Calculated properties

Formula	Space group	Case	Theory	Remark	Result
Si<sub>2</sub>CGe	I-42d	under biaxial strain of -0.75% in the (001) plane	GFN1-xTB (tight binding)	-	strain-induced change in total energy 1.013 meV per atom; average in-plane normal stress (+ tensile, − compressive) -1.366 GPa
Al4PAs2Sb	I-42m	+2% uniaxial strain along [100]	PBEsol	-	strain-induced change in total energy 2.050 meV per atom; uniaxial stress (+ tensile, − compressive) 1.439 GPa
Al<sub>2</sub>AgLiSe<sub>4</sub>	I-42m	under +3.6% shear between [110] and [001]	r²SCAN	-	strain-induced change in total energy 1.928 meV per atom; shear stress σ<sub>s</sub> 0.725 GPa
Zn<sub>2</sub>MgSeTe<sub>2</sub>	P3m1	+2.4% [0001] uniaxial strain	revTPSS	-	strain-induced change in total energy 2.843 meV per atom; uniaxial stress (+ tensile, − compressive) 1.693 GPa
Zn<sub>3</sub>S<sub>2</sub>Te	I-4m2	-1% [001] uniaxial strain	LDA	-	strain-induced change in total energy 0.335 meV per atom; uniaxial stress (+ tensile, − compressive) -0.484 GPa
I<sub>8</sub>BrCl<sub>3</sub>	P1	under biaxial strain of -2.25% in the (100) plane	r2SCAN+D3(BJ)	-	strain-induced change in total energy 2.152 meV per atom; average in-plane normal stress (+ tensile, − compressive) -0.405 GPa
Sn4SSeTe2	R3m	+3.6% biaxial strain in the (11-20) plane, other dimensions held	optB88-vdW	doubtful: the cells may differ in a second way, such as a distortion that only some of them made, so their differences needn't come from the stated change	strain-induced change in total energy 16.06 meV per atom
ZnRh<sub>2</sub>Ba<sub>2</sub>	R-3m	-2.4% biaxial strain parallel to (0001), zero out-of-plane strain	r²SCAN	doubtful: two programs disagree under PBEsol	strain-induced change in total energy 17.31 meV per atom
ZnCu<sub>2</sub>SiS<sub>2</sub>Se<sub>2</sub>	Fmm2	under biaxial strain of -3% in the (001) plane	BLYP	-	strain-induced change in total energy 10.78 meV per atom; average in-plane normal stress (+ tensile, − compressive) -2.710 GPa
CuPt-type In<sub>0.5</sub>Ga<sub>0.5</sub>P	-	under biaxial strain of +3% in the (10-10) plane	BEEF-vdW	-	strain-induced change in total energy 16.69 meV per atom; average in-plane normal stress (+ tensile, − compressive) 3.648 GPa
HfK<sub>2</sub>TeO<sub>6</sub>	Fm-3m	+1.2% [001] uniaxial strain	r2SCAN+D3(BJ)	-	strain-induced change in total energy 2.068 meV per atom; uniaxial stress (+ tensile, − compressive) 4.254 GPa
In<sub>2</sub>ScYN<sub>4</sub>	I-4m2	under biaxial strain of +1.5% in the (001) plane	PBEsol	-	strain-induced change in total energy 4.574 meV per atom; average in-plane normal stress (+ tensile, − compressive) 3.772 GPa
B19 PtMo	-	under +1.2% shear between [010] and [001]	PET-OMAD-S (machine-learned potential)	-	strain-induced change in total energy 0.951 meV per atom; shear stress σ<sub>s</sub> 1.720 GPa
alpha-lithium oxide	-	+1.5% [001] uniaxial strain	BEEF-vdW	-	strain-induced change in total energy 0.974 meV per atom; uniaxial stress (+ tensile, − compressive) 3.073 GPa
cristobalite-type aluminum phosphate	I-4	under biaxial strain of -1% in the (001) plane	LDA	-	strain-induced change in total energy 0.575 meV per atom; average in-plane normal stress (+ tensile, − compressive) -0.290 GPa
4H-silver	-	-2.4% [11-20] uniaxial strain	EAM (force field)	-	strain-induced change in total energy 3.611 meV per atom; uniaxial stress (+ tensile, − compressive) -2.981 GPa
Cu<sub>2</sub>AgPS<sub>4</sub>	Pmn2<sub>1</sub>	under biaxial strain of -1.6% in the (001) plane	r²SCAN	-	strain-induced change in total energy 4.071 meV per atom; average in-plane normal stress (+ tensile, − compressive) -2.220 GPa
orthorhombic perovskite potassium niobate	-	under +2.25% shear between [001] and [100]	r2SCAN+D3(BJ)-ATM	-	strain-induced change in total energy 1.637 meV per atom; shear stress σ<sub>s</sub> 1.928 GPa
ZnTiO3	P-1	-1% biaxial strain in the (001) plane	r²SCAN	-	strain-induced change in total energy 1.113 meV per atom; average in-plane normal stress (+ tensile, − compressive) -1.266 GPa
ordered Sn<sub>0.5</sub>Ge<sub>0.5</sub>S<sub>0.5</sub>Te<sub>0.5</sub>	R3m	under biaxial strain of +0.8% in the (0001) plane	r²SCAN	-	strain-induced change in total energy 0.854 meV per atom; average in-plane normal stress (+ tensile, − compressive) 0.644 GPa
WZnN<sub>2</sub>	P6<sub>3</sub>/mmc	under biaxial strain of -0.75% in the (10-10) plane	r²SCAN	-	strain-induced change in total energy 2.086 meV per atom; average in-plane normal stress (+ tensile, − compressive) -4.532 GPa
ordered Ba<sub>0.5</sub>Ca<sub>0.5</sub>AgAs	P-3m1	+2% biaxial strain parallel to (11-20), zero out-of-plane strain	r2SCAN+SOC	-	strain-induced change in total energy 7.417 meV per atom; average in-plane normal stress (+ tensile, − compressive) 2.276 GPa
Bi<sub>3</sub>S<sub>3</sub>O<sub>2</sub>	I4/mmm	uniaxial [100] strain of +3%, laterally clamped	r2SCAN+D3(BJ)	-	strain-induced change in total energy 8.292 meV per atom; uniaxial stress (+ tensile, − compressive) 4.194 GPa
CuIrBa<sub>2</sub>	R3m	under biaxial strain of -0.75% in the (0001) plane	PET-OMAD-S (machine-learned potential)	-	strain-induced change in total energy 1.087 meV per atom; average in-plane normal stress (+ tensile, − compressive) -0.684 GPa